Simulation summary

Within PBEsol, Y2ZnAl (P4/mmm, no. 123) is found to have a longitudinal speed of sound in a polycrystal of 4.941 km/s, a transverse speed of sound in a polycrystal of 2.860 km/s and an elastic Debye temperature of 335.9 K.
KAuI2 (C2/m, no. 12) was studied in PBEsol, where its transverse speed of sound in a polycrystal equals 0.918 km/s and its elastic Debye temperature equals 88.20 K.
Within PBEsol, B4P2AsSb (Pmm2, no. 25) is found to have an electron effective mass of 0.30 m_e.
Within r2SCAN+D3(BJ)-ATM, ZrSn2Ga (I4/mmm, no. 139) is found to have a formation energy of -0.23 eV/atom.